First-principles data

BiSbO4 in Cmmm
functional: DFT-PBE
enthalpy of formation: -1.27 eV/atom

CHg₂Sr₂Te in P6̄, No. 174
functional: r2SCAN+rVV10
remark: doubtful: it includes the strain energy of another functional's geometry
enthalpy of formation: -0.15 eV/atom